First-principles data

At the ωB97X-D3(BJ) level, gaseous Hf(SiCl3)(NMe2)3⁻ (doublet, anion of: tris(dimethylamido)(trichlorosilyl)hafnium) shows a widest N–Hf–Si angle of 116 deg.